unsupported monoclinic θ-Al₂O₃(001) film (C2/m, 6 cation layers), indexed on a 11.8 × 2.9 × 5.6 Å cell, 2×1 cell, with 1 × (3 O replaced by 2 N) on each face per 34 Å² cell; one-shot HSE06 on r²SCAN+rVV10 orbitals and geometries (remark: not checked against measurements); surface energy σ (mean of both faces, relative to the crystal and free NH3 and H2O at 0 K) 4.3 J m-2; energy relative to the bulk α (corundum, R-3c) phase and free NH3 and H2O at 0 K 807.3 meV per cation; energy of the crystal that it was cut from relative to the bulk α (corundum, R-3c) phase 45.1 meV per cation; ΔE per 3 O → 2 N substitution (vs. bare film, NH₃ in, H₂O out, negative if favorable) 4.130 eV; ionization potential change ΔI compared with the bare slab (bulk valence band top to vacuum level, both faces averaged) -0.37 eV
the Σ51 (772)[1-10] symmetric tilt grain boundary in bcc W; r2SCAN meta-GGA (remark: not checked against measurements); work of separation into two free surfaces 4.89 J m-2
the Σ59 (7-13)[11-2] symmetric tilt grain boundary in fluorite NiSi2; r2SCAN meta-GGA; radius of the largest interstitial hole, to the nearest nucleus 2.38 Å
h-BN (space group P63/mmc), Sc on B's site; r²SCAN+rVV10; Bader charge on Sc for defect charge state q = 0 1.83 e; Bader charge on Sc for defect charge state q = -1 1.76 e
Ag₂ScAl (space group Fm-3m), single-crystalline, (001) top surface, I ∥ [110], specularity parameter p = 0 at all surfaces; r²SCAN + a Boltzmann size-effect model (remark: not checked against measurements; its bulk resistivity comes from a calculation that missed its lab check); thin-film resistivity at 295 K and 5 nm thickness 27.0 micro-ohm cm; thin-film resistivity at 295 K and 10 nm thickness 22.2 micro-ohm cm; thin-film resistivity at 295 K and 20 nm thickness 19.7 micro-ohm cm
gas-phase dissociative ionization e⁻ + Ru(acac)2(CO) → Ru(acac)(CO) + acac⁺ (rearranged) + 2 e⁻, acac: acetylacetonato; ωB97M-V//ωB97X-D3(BJ) (remark: not checked against measurements); thermodynamic energy threshold E_thr at 0 K 12.00 eV
amorphous SiO2 with 4.1 OH per nm², reaction O-[C3H9Si]* + Ru(EtCp)2 → O-Ru(EtCp)* + [C3H9Si]EtCp (Ru(EtCp)2 = bis(ethylcyclopentadienyl)ruthenium) at a full inhibitor layer of (diethylamino)trimethylsilane (bound by SiMe3(NEt2) + H* → SiC3H9* + C4H11N; 2.8 per nm²), less one molecule per cell,, 1.45 nm² cell, gas at 10 Pa; transition-state theory on HSE06-D3(BJ)//r²SCAN+rVV10 (remark: not checked against measurements; a higher saddle may lie on the way; from a constrained structure, not a true saddle; one patch of a glass that a learned potential made; the slab has a lower form; with estimated vibrations); log10 of net reaction events per site per second at 150 °C, disregarding competing reactions -44.4; log10 of net reaction events per site per second at 250 °C, disregarding competing reactions -36.5; log10 of net reaction events per site per second at 350 °C, disregarding competing reactions -31.2
underdense amorphous InGaZnO₄ of density 5.53 g/cm³, In atom (neighbours O at 2.01, 2.01, 2.03, 2.23 and 2.27 Å; nearest metal In at 3.08 Å), undefected host, quenched structure no. 5; r2SCAN meta-GGA (remark: not checked against measurements; a learned potential made the glass); initial-state indium 1s core-electron binding energy minus its mean value in the film without defects -0.17 eV
reaction Rh(Me-amd)(CO)2(g) + NH3(g) → Rh(s) + 3 HCN(g) + 2 CO(g) + 5/2 H2(g) + CH4(g), Me-amd: N,N'-dimethylacetamidinate; r²SCAN+rVV10//rev-vdW-DF2 (remark: this method missed its lab check, putting depositions too far uphill); reaction energy from total electronic energies 6.52 eV; Gibbs free energy change at 200 °C for gaseous reactants and products each at 1 bar 1.34 eV; Gibbs free energy change at 300 °C for gaseous reactants and products each at 1 bar 0.45 eV; Gibbs free energy change at 400 °C for gaseous reactants and products each at 1 bar -0.44 eV
AlH2Br adsorbed on Mo(110); r²SCAN+rVV10//rev-vdW-DF2 (remark: the same calculation in rev-vdW-DF2 missed its lab check on binding energies; some starts fell apart, so it may be short-lived); free energy of adsorption with harmonic vibrational contributions at 200 °C and 10 Pa -2.21 eV; free energy of adsorption with harmonic vibrational contributions at 300 °C and 10 Pa -1.95 eV; free energy of adsorption with harmonic vibrational contributions at 400 °C and 10 Pa -1.70 eV
[NbO(OH)₄(H₂O)]⁻(aq) + Cl⁻(aq) + H⁺(aq) ⇌ [NbOCl(OH)₃(H₂O)]⁻(aq) + H₂O; PBE0-D3(BJ)/SMD//B3LYP-D4 with no outer waters and a literature proton hydration energy (remark: not checked against measurements, and ωB97M-V/SMD's mean absolute error on binding constants is 8.1 log units); logarithm of the equilibrium constant (log_10 K) at 25 °C 13.3
CH₃Cl(ads) on CoSi₂(110) with Co/Si termination; RPBE//rev-vdW-DF2 (remark: the same calculation in rev-vdW-DF2 missed its lab check); adsorption energy (negative values indicate binding) -0.02 eV; formation energy (gas-phase references: CH₄, HCl, H₂) 0.91 eV